Computed values

According to PET-MAD-S 1.6 (machine-learned potential), lithium gallium selenide in P-4m2, #115 (remark: without LO-TO splitting) has a highest Γ-point phonon frequency of 368 cm-1. At the PBEsol+SOC level, ZrV3Ru4 in P4/mmm, #123 shows a net magnetization of 0.23 μB/atom. According to optB88-vdW, Li5Pd in P-62m, #189 (lattice fixed to that of Mg5Pd) has a wavenumber of the lowest-lying optical phonon at the Brillouin zone centre (negative if imaginary) of 90.92 cm-1. According to PET-OMat-S (machine-learned potential), Ir2PdAl3 in P4/mmm, #123 has an elastic stiffness constant C44 of 100.9 GPa, a Poisson's ratio (Hill) of 0.302, a longitudinal wave speed c_L in a polycrystal of 5.219 km/s, a polycrystalline shear wave velocity of 2.777 km/s and a θ_D from elastic constants of 383.1 K. According to PET-OMat-S+D3(BJ) (machine-learned potential), Zr3PtS4Se2Te2 in P1, #1 has a Hill-averaged shear modulus G_H of 19.51 GPa, an E_VRH of 49.01 GPa and a Poisson's ratio (Hill) of 0.256. According to PET-OMAD-S (machine-learned potential), CaAgP in P63/mmc, #194 has a formation energy of -0.78 eV atom⁻¹. According to DFT (PBEsol), Mg4HgO5 in I4/m has a Hill-averaged shear modulus G_H of 80.32 GPa, an E_VRH of 204.2 GPa, an elastic stiffness constant C11 of 229.0 GPa, an elastic stiffness constant C12 of 94.13 GPa and an elastic stiffness constant C13 of 112.1 GPa. According to r2SCAN meta-GGA, TiTaCoAl5 in P4/mmm, #123 (remark: not the ground state) has a volume per atom of 15.4 Å3/atom. At the r2SCAN meta-GGA level, FeMg2 in Cmcm, #63 shows a calculated band gap of 0.00 eV. At the DFT-LDA level, NbCo3Al2 in P4/mmm, #123 (remark: without LO-TO splitting) shows a highest Γ-point phonon frequency of 394 cm-1. In experiments on CdO (Fm-3m), the optical gap is 2.5 eV (direct). According to DFT (PBEsol), CdO in P63/m (remark: doubtful: the gap is so narrow that the bands may be crossed or inverted) has a calculated band gap of 0.13 eV. At the DFT (PBEsol) level, Sr3MgCo2O6 in C2, #5 (remark: not the ground state) shows an ω_max(Γ) of the simulation cell of 641.7 cm-1, a largest single-site spin moment (m_max) of 2.252 Bohr magnetons and an excess enthalpy over a mechanical mixture of P3121 SrMgO2 and P3121 SrCoO2 of 30.18 meV per atom. At the r2SCAN meta-GGA level, RbAgTe in P63/mmc, #194 shows a conduction-band effective mass of 0.11 m_e. At the HSE06 hybrid DFT level, Co3NiMn4 in Im-3m, #229 shows a net magnetization of 2.53 μB/atom. According to DFT-LDA, Ti4Cr4C3N in I4mm, #107 has a DOS within ~0.4 eV of E_F of 0.427 states/eV per atom. According to r2SCAN meta-GGA, BeZn2HgTe4 in P-42m has a formation energy of -0.42 eV atom⁻¹. At the DFT (PBEsol) level, Y2Rh4GaB3C2 in Amm2 shows a calculated band gap of 0.00 eV. According to vdW-DF3-opt1, InGa3Al2P4As2 in Cm, #8 has a directionally averaged hole effective mass (harmonic mean) of 0.180 m_e. According to MS1, MgBeSn2P4 in I-4, #82 has a volume per atom of 22.4 Å3/atom. According to r2SCAN meta-GGA, ordered Mg0.5Zn0.5Ge0.5Si0.5P2 in I-4, #82 has a crystal density of 3.191 g/cm3, a mean nearest-neighbour (NN) spacing of 2.317 Å, a lattice parameter along the a axis of 5.545 Å, a c-axis length of 10.64 Å, an avg. distance from Zn to its 4 NNs of 2.401 Å and an avg. distance from Mg to its 4 NNs of 2.496 Å. According to optB88-vdW, HgSb2Se2Cl2 in C2/m, #12 (remark: without LO-TO splitting) has a highest Γ-point phonon frequency of 200 cm-1. At the r2SCAN meta-GGA level, In7P2As4Sb in R3m, #160 shows a formation energy of -0.34 eV atom⁻¹. According to MACE-MPA-0 (machine-learned potential), NbIr3Si4 in R3 has a volume per atom of 13.8 Å3/atom. According to PET-OMAD-S (machine-learned potential), ordered Ta0.5Nb0.5Mo3 in Amm2, #38 has a formation energy of -0.09 eV atom⁻¹.